{"formula": "CuAu-I ordered InGaAs2", "sg": "P-4m2", "xc": "the study of doping limits (r2SCAN, against HSE06's band edges)", "n-type doping limit below the conduction-band bottom [eV]": -0.91, "p-type doping limit above the valence-band top [eV]": -0.65, "lower doping limit [eV]": -0.91}
{"formula": "ScIn3S6", "sg": "R3", "xc": "the study of doping limits (r2SCAN+rVV10, against HSE06's band edges)", "n-type doping limit below the conduction-band bottom [eV]": -0.11, "p-type doping limit above the valence-band top [eV]": 0.77, "higher doping limit [eV]": 0.77}